Calculated properties

DFT-PBEsol run on zinc-blende Si0.5Ge0.5 [F-43m, no. 216] finished: bulk modulus = 81 GPa